First-principles data

Calculations on EtOH adsorbed on bare monoclinic HfO2(-111) (coverage 0.76 per nm², intact) with ωB97M-V//r2SCAN+rVV10 yield an Ead (negative values indicate attraction to the surface) of -1.61 eV. Calculations on SiH2(NHtBu)2 adsorbed on amorphous Al2O3 with 7.2 OH per nm² (molecular adsorption, coverage 0.45 nm⁻²) with rev-vdW-DF2//r2SCAN+rVV10 (remark: not checked against measurements; one small patch, and a learned potential made the glass; the surface is metastable, as it has a lower form) yield an Ead (negative values indicate attraction to the surface) of -1.16 eV. With RPBE-D3//r2SCAN+rVV10, we obtain for adsorbed NF₃ on amorphous SiO₂ at an OH coverage of 4.1 groups per nm² (molecular adsorption, coverage 0.69 nm⁻²) (remark: the same calculation in r2SCAN+rVV10 missed its lab check; one small patch, and a learned potential made the glass; the surface is metastable, as it has a lower form; at best metastable, as a reacted form is lower in r2SCAN+rVV10) an Ead (negative values indicate attraction to the surface) of -0.13 eV. With rev-vdW-DF2//r2SCAN+rVV10, we obtain for trisilylamine adsorbed on Si(100)-(2×1), with one OH and one H on each dimer, and every OH on the same side of the row (coverage 0.85 per nm², intact) (remark: not checked against measurements) an Ead (negative values indicate attraction to the surface) of -0.56 eV. Calculations on atomic Cl adsorbed on Mo(110) precovered with 8.9 Cl per nm² (1.12 nm² cell) with rev-vdW-DF2 (remark: this method missed its lab check on clean surfaces) yield an adsorption energy, with more negative values meaning stronger binding of -2.91 eV and a change in adsorbate binding energy from the clean surface (positive = weakened, negative = strengthened) of 1.51 eV. Calculations on (CH3)3CNH2 adsorbed on Ru(0001) precovered with 1.9 (EtCp) per nm² (1.59 nm² cell) with r2SCAN+rVV10//rev-vdW-DF2 (remark: the same calculation in rev-vdW-DF2 missed its lab check on clean surfaces) yield an adsorption energy, with more negative values meaning stronger binding of -1.18 eV.